DFT results

crystal; case; method; remark; result
L12 Al3Sc(111) / 7 atomic planes of Ta-terminated rock-salt TaN(111) / L12 Al3Sc(111) junction; bottom layer first, near-coincidence cell with 4, 13 and 4 surface unit cells, strain no more than 2.1%, twist angles between neighbouring crystals' close-packed directions θ1 = 14°, θ2 = 14°, leads mutually twinned; r²SCAN; an idealized interface; "interlayer spacing (between the lower Al3Sc and the TaN) 2.40 Å; shortest Al-N distance (between the lower Al3Sc and the TaN) 3.56 Å; shortest Al-Ta distance (between the lower Al3Sc and the TaN) 2.64 Å; shortest Sc-N distance (between the lower Al3Sc and the TaN) 3.79 Å; shortest Sc-Ta distance (between the lower Al3Sc and the TaN) 2.85 Å"
pair of (110)-oriented C11b WSi₂ crystals joined through 7 atomic (111) planes of B1-structure TiN with N termination; bottom/middle/top, surface cell ratio 3:7:3, ε_max = 1%, in-plane rotation of close-packed rows between adjacent crystals 19° (lower interface), 19° (upper interface); r²SCAN; an idealized interface; "interlayer spacing (between the lower WSi2 and the TiN) 1.65 Å; shortest Si-N distance (between the lower WSi2 and the TiN) 1.82 Å; shortest Si-Ti distance (between the lower WSi2 and the TiN) 2.96 Å; shortest W-N distance (between the lower WSi2 and the TiN) 2.09 Å; shortest W-Ti distance (between the lower WSi2 and the TiN) 2.82 Å"
bcc W(110)/C40 VSi₂(0001) interface; lower crystal first, 10:4 ratio of surface cells, max. strain 0.5%, 4° between close-packed directions of adjacent crystals; r²SCAN; an idealized interface; "interlayer spacing (between the lower W and the upper VSi2) 2.23 Å; shortest W-Si distance (between the lower W and the upper VSi2) 2.55 Å; shortest W-V distance (between the lower W and the upper VSi2) 2.64 Å"
hcp Ru(0001) / D022 Al3Hf(112) junction; lower crystal first, 14:3 ratio of surface cells, max. strain 2.9%, 25° between close-packed directions of adjacent crystals; r²SCAN; an idealized interface; "interlayer spacing (between the lower Ru and the upper Al3Hf) 2.22 Å; shortest Ru-Al distance (between the lower Ru and the upper Al3Hf) 2.41 Å; shortest Ru-Hf distance (between the lower Ru and the upper Al3Hf) 2.48 Å"
fcc Rh(111) / 7 atomic planes of Ta-terminated WC-type TaN(0001) / fcc Rh(111) junction; bottom layer first, near-coincidence cell with 16, 13 and 16 surface unit cells, strain no more than 1%, twist angles between neighbouring crystals' close-packed directions θ1 = 14°, θ2 = 14°, leads mutually twinned; r²SCAN; an idealized interface; "interlayer spacing (between the lower Rh and the TaN) 2.24 Å; shortest Rh-N distance (between the lower Rh and the TaN) 3.63 Å; shortest Rh-Ta distance (between the lower Rh and the TaN) 2.46 Å"
Ru/TaN/Ru junction in which hcp Ru(0001) electrodes sandwich 11 atomic planes of rock-salt TaN(111) with Ta termination; bottom/middle/top, surface cell ratio 4:3:4, ε_max = 0.3%, in-plane rotation of close-packed rows between adjacent crystals 30° (lower interface), 30° (upper interface); r²SCAN; an idealized interface; "interlayer spacing (between the lower Ru and the TaN) 2.21 Å; shortest Ru-N distance (between the lower Ru and the TaN) 3.64 Å; shortest Ru-Ta distance (between the lower Ru and the TaN) 2.45 Å"
the rock-salt TiC(001) / fcc Rh(111) junction; listed from the bottom up, matched at 10:15 surface cells, strained by up to 1%, each crystal's close-packed rows turned from the last one's by 4°; r²SCAN; an idealized interface; "interlayer spacing (between the lower TiC and the upper Rh) 2.15 Å; shortest C-Rh distance (between the lower TiC and the upper Rh) 2.08 Å; shortest Ti-Rh distance (between the lower TiC and the upper Rh) 2.49 Å"
the MnP-type NiSi(010) / 7 atomic planes of Ta-terminated rock-salt TaN(111) / MnP-type NiSi(010) junction; listed from the bottom up, matched at 3:10:3 surface cells, strained by up to 2.3%, each crystal's close-packed rows turned from the last one's by 7° then 7°; r²SCAN; "an idealized interface; a lower structure may exist"; "interlayer spacing (between the lower NiSi and the TaN) 2.10 Å; shortest Si-N distance (between the lower NiSi and the TaN) 3.38 Å; shortest Si-Ta distance (between the lower NiSi and the TaN) 2.51 Å; shortest Ni-N distance (between the lower NiSi and the TaN) 3.28 Å; shortest Ni-Ta distance (between the lower NiSi and the TaN) 2.56 Å"
fcc Cu(111) / Al-terminated Cmmm Al2Ti(001) junction; lower crystal first, 18:4 ratio of surface cells, max. strain 2.5%, 2° between close-packed directions of adjacent crystals; r²SCAN; an idealized interface; "interlayer spacing (between the lower Cu and the upper Al2Ti) 2.13 Å; shortest Cu-Al distance (between the lower Cu and the upper Al2Ti) 2.37 Å; shortest Cu-Ti distance (between the lower Cu and the upper Al2Ti) 3.77 Å"
CsCl-type RuAl(110) / 4 atomic planes of bcc Mo(110) / CsCl-type RuAl(110) junction; ordered bottom → top, 2:4:2 lateral supercell, strained ≤3.5%, close-packed directions in parallel; r²SCAN; an idealized interface; "interlayer spacing (between the lower RuAl and the Mo) 2.22 Å; shortest Al-Mo distance (between the lower RuAl and the Mo) 2.78 Å; shortest Ru-Mo distance (between the lower RuAl and the Mo) 2.60 Å"
hcp Ru(0001) / D022 Al3Ta(112) junction; lower crystal first, 13:3 ratio of surface cells, max. strain 2%, 21° between close-packed directions of adjacent crystals; r²SCAN; an idealized interface; "interlayer spacing (between the lower Ru and the upper Al3Ta) 2.25 Å; shortest Ru-Al distance (between the lower Ru and the upper Al3Ta) 2.46 Å; shortest Ru-Ta distance (between the lower Ru and the upper Al3Ta) 2.47 Å"
hcp Ru(0001) / 4 atomic planes of hcp Re(0001) / hcp Ru(0001) junction; lowest layer listed first, strain within 1.3%, close-packed rows parallel; r²SCAN; an idealized interface; "interlayer spacing (between the Re and the upper Ru) 2.13 Å; shortest Re-Ru distance (between the Re and the upper Ru) 2.65 Å"
bcc Mo(110) / MnP-type PdSi(010) junction; lower crystal first, 15:3 ratio of surface cells, max. strain 2.6%, 2° between close-packed directions of adjacent crystals; r²SCAN; an idealized interface; "interlayer spacing (between the lower Mo and the upper PdSi) 2.29 Å; shortest Mo-Si distance (between the lower Mo and the upper PdSi) 2.48 Å; shortest Mo-Pd distance (between the lower Mo and the upper PdSi) 2.78 Å"
Mo (bcc)/NiAl (CsCl prototype) junction with both layers (110)-oriented; lower crystal first, 6:4 ratio of surface cells, max. strain 2.5%, 16° between close-packed directions of adjacent crystals; r²SCAN; an idealized interface; "interlayer spacing (between the lower Mo and the upper NiAl) 2.29 Å; shortest Mo-Al distance (between the lower Mo and the upper NiAl) 2.70 Å; shortest Mo-Ni distance (between the lower Mo and the upper NiAl) 2.59 Å"
MnP-type NiSi(010) / 4 atomic planes of hcp Ti(0001) / bcc W(110) junction; bottom/middle/top, surface cell ratio 3:12:13, ε_max = 2.9%, in-plane rotation of close-packed rows between adjacent crystals 13° (lower interface), 0° (upper interface); r²SCAN; an idealized interface; "interlayer spacing (between the lower NiSi and the Ti) 1.94 Å; shortest Si-Ti distance (between the lower NiSi and the Ti) 2.49 Å; shortest Ni-Ti distance (between the lower NiSi and the Ti) 2.64 Å"
Ir/Ru/Ir sandwich with fcc (111) leads and a 4-plane hcp Ru(0001) spacer; aligned leads, parallel close-packed directions, layers given bottom to top and strained no more than 0.4%; r²SCAN; an idealized interface; "interlayer spacing (between the lower Ir and the Ru) 2.17 Å; shortest Ir-Ru distance (between the lower Ir and the Ru) 2.68 Å"
all-(111) fcc Cu/rock-salt TaN/fcc Cu junction with 3 atomic planes of Ta-terminated TaN; bottom layer first, near-coincidence cell with 13, 9 and 13 surface unit cells, strain no more than 1.5%, twist angles between neighbouring crystals' close-packed directions θ1 = 14°, θ2 = 14°, leads mutually twinned; r²SCAN; an idealized interface; "interlayer spacing (between the TaN and the upper Cu) 2.20 Å; shortest N-Cu distance (between the TaN and the upper Cu) 3.48 Å; shortest Ta-Cu distance (between the TaN and the upper Cu) 2.47 Å"
the Pd3Si-terminated Fe2P-type Pd2Si(0001) / 7 atomic planes of N-terminated rock-salt TiN(111) / Pd3Si-terminated Fe2P-type Pd2Si(0001) junction; listed from the bottom up, matched at 3:13:3 surface cells, strained by up to 2.6%, each crystal's close-packed rows turned from the last one's by 7° then 7°, the two leads twinned; r²SCAN; an idealized interface; "interlayer spacing (between the lower Pd2Si and the TiN) 1.81 Å; shortest Si-N distance (between the lower Pd2Si and the TiN) 1.75 Å; shortest Si-Ti distance (between the lower Pd2Si and the TiN) 2.72 Å; shortest Pd-N distance (between the lower Pd2Si and the TiN) 2.07 Å; shortest Pd-Ti distance (between the lower Pd2Si and the TiN) 2.83 Å"
fcc Cu(001) / Si-terminated fluorite CoSi2(001) junction; bottom → top, 9:4 surface cells, ε_max = 0.5%, close-packed rows ∥; r²SCAN; "an idealized interface; a lower structure may exist"; "interlayer spacing (between the lower Cu and the upper CoSi2) 2.01 Å; shortest Cu-Si distance (between the lower Cu and the upper CoSi2) 2.29 Å; shortest Cu-Co distance (between the lower Cu and the upper CoSi2) 3.43 Å"
C11b MoSi2(110) / 4 atomic planes of hcp Ti(0001) / C11b MoSi2(110) junction; bottom/middle/top, surface cell ratio 3:7:3, ε_max = 0.6%, in-plane rotation of close-packed rows between adjacent crystals 19° (lower interface), 19° (upper interface); r²SCAN; an idealized interface; "interlayer spacing (between the lower MoSi2 and the Ti) 2.30 Å; shortest Si-Ti distance (between the lower MoSi2 and the Ti) 2.45 Å; shortest Mo-Ti distance (between the lower MoSi2 and the Ti) 2.62 Å"
the fcc Rh(111) / 4 atomic planes of rock-salt ZrN(001) / fcc Rh(111) junction; listed from the bottom up, matched at 5:3:5 surface cells, strained by up to 1.6%, each crystal's close-packed rows turned from the last one's by 14° then 14°, the two leads aligned; r²SCAN; an idealized interface; "interlayer spacing (between the ZrN and the upper Rh) 2.61 Å; shortest N-Rh distance (between the ZrN and the upper Rh) 3.10 Å; shortest Zr-Rh distance (between the ZrN and the upper Rh) 2.60 Å"
the hcp Ru(0001) / CsCl-type RhAl(110) junction; listed from the bottom up, matched at 15:8 surface cells, strained by up to 1.9%, close-packed rows parallel; r²SCAN; an idealized interface; "interlayer spacing (between the lower Ru and the upper RhAl) 2.28 Å; shortest Ru-Al distance (between the lower Ru and the upper RhAl) 2.58 Å; shortest Ru-Rh distance (between the lower Ru and the upper RhAl) 2.67 Å"
structure with 7 atomic layers of bcc tungsten (110) sandwiched between fcc rhodium (111) leads; bottom layer first, near-coincidence cell with 6, 5 and 6 surface unit cells, strain no more than 2.6%, twist angles between neighbouring crystals' close-packed directions θ1 = 19°, θ2 = 19°, leads mutually twinned; r²SCAN; an idealized interface; "interlayer spacing (between the lower Rh and the W) 2.24 Å; shortest Rh-W distance (between the lower Rh and the W) 2.44 Å"
the bcc W(110) / 11 atomic planes of Ta-terminated rock-salt TaN(111) / bcc W(110) junction; listed from the bottom up, matched at 6:5:6 surface cells, strained by up to 1.3%, each crystal's close-packed rows turned from the last one's by 19° then 19°; r²SCAN; an idealized interface; "interlayer spacing (between the lower W and the TaN) 2.40 Å; shortest W-N distance (between the lower W and the TaN) 3.66 Å; shortest W-Ta distance (between the lower W and the TaN) 2.64 Å"
D022 Al3Nb(112) / 4 atomic planes of hcp Ru(0001) / D022 Al3Nb(112) junction; lowest layer named first, shared in-plane supercell holding 3:13:3 surface cells, peak strain 2.7%, angle between close-packed rows across the lower interface 19°, across the upper 19°, metal on both sides oriented alike; r²SCAN; an idealized interface; "interlayer spacing (between the lower Al3Nb and the Ru) 2.25 Å; shortest Al-Ru distance (between the lower Al3Nb and the Ru) 2.46 Å; shortest Nb-Ru distance (between the lower Al3Nb and the Ru) 2.46 Å"
fcc Rh(111) / 1 atomic plane of rock-salt TiN(001) / fcc Rh(111) junction; bottom layer first, near-coincidence cell with 16, 11 and 16 surface unit cells, strain no more than 1.6%, twist angles between neighbouring crystals' close-packed directions θ1 = 4°, θ2 = 4°, leads mutually twinned; r²SCAN; an idealized interface; "interlayer spacing (between the lower Rh and the TiN) 2.31 Å; shortest Rh-N distance (between the lower Rh and the TiN) 2.21 Å; shortest Rh-Ti distance (between the lower Rh and the TiN) 2.44 Å"
4 atomic planes of cubic (rock-salt) TaC(001) sandwiched between two fcc Cu(111) electrodes; lowest layer named first, shared in-plane supercell holding 9:5:9 surface cells, peak strain 1.3%, angle between close-packed rows across the lower interface 16°, across the upper 16°, metal on both sides oriented alike; r²SCAN; an idealized interface; "interlayer spacing (between the lower Cu and the TaC) 2.35 Å; shortest Cu-C distance (between the lower Cu and the TaC) 2.06 Å; shortest Cu-Ta distance (between the lower Cu and the TaC) 2.65 Å"
fcc Rh(111) / 4 atomic planes of CsCl-type NiAl(110) / fcc Rh(111) junction; listed from the bottom up, matched at 13:7:13 surface cells, strained by up to 1%, close-packed rows parallel, the two leads twinned; r²SCAN; an idealized interface; "interlayer spacing (between the lower Rh and the NiAl) 2.13 Å; shortest Rh-Al distance (between the lower Rh and the NiAl) 2.45 Å; shortest Rh-Ni distance (between the lower Rh and the NiAl) 2.54 Å"
the bcc Mo(110) / 7 atomic planes of hcp Ti(0001) / bcc Mo(110) junction; listed from the bottom up, matched at 15:14:15 surface cells, strained by up to 0.9%, close-packed rows parallel; r²SCAN; an idealized interface; "interlayer spacing (between the lower Mo and the Ti) 2.27 Å; shortest Mo-Ti distance (between the lower Mo and the Ti) 2.65 Å"
bcc Mo(110) / MnP-type NiSi(010) junction; lower crystal first, 12:3 ratio of surface cells, max. strain 1%, 22° between close-packed directions of adjacent crystals; r²SCAN; an idealized interface; "interlayer spacing (between the lower Mo and the upper NiSi) 2.11 Å; shortest Mo-Si distance (between the lower Mo and the upper NiSi) 2.47 Å; shortest Mo-Ni distance (between the lower Mo and the upper NiSi) 2.44 Å"
all-(111) fcc Cu/rock-salt TiN/fcc Cu junction with 7 atomic planes of N-terminated TiN; bottom layer first, near-coincidence cell with 13, 9 and 13 surface unit cells, strain no more than 1%, twist angles between neighbouring crystals' close-packed directions θ1 = 14°, θ2 = 14°, leads mutually twinned; r²SCAN; an idealized interface; "interlayer spacing (between the lower Cu and the TiN) 1.75 Å; shortest Cu-N distance (between the lower Cu and the TiN) 1.91 Å; shortest Cu-Ti distance (between the lower Cu and the TiN) 2.75 Å"
C11b MoSi2(110) / 2 atomic planes of rock-salt TiN(001) / C11b MoSi2(110) junction; bottom/middle/top, surface cell ratio 6:12:6, ε_max = 2.5%, in-plane rotation of close-packed rows between adjacent crystals 3° (lower interface), 3° (upper interface); r²SCAN; an idealized interface; "interlayer spacing (between the TiN and the upper MoSi2) 2.60 Å; shortest N-Si distance (between the TiN and the upper MoSi2) 2.73 Å; shortest N-Mo distance (between the TiN and the upper MoSi2) 2.32 Å; shortest Ti-Si distance (between the TiN and the upper MoSi2) 2.57 Å; shortest Ti-Mo distance (between the TiN and the upper MoSi2) 2.87 Å"